Simulation summary

compound	case	method	remark	closest nonbonded contact between adsorbate Hf and surface Cl [Å]	largest Hf-N bond length change upon adsorption [Å]
Hf(NEtMe)4 adsorbed on Ge(100)-(2×1), with one Cl on each dimer atom	molecular adsorbate, areal density 0.39 nm⁻²	r2SCAN+rVV10	the gap nearly closes, so it's sensitive to the cell and method; at best metastable, as a reacted form is lower in r2SCAN+rVV10	3.75	0.019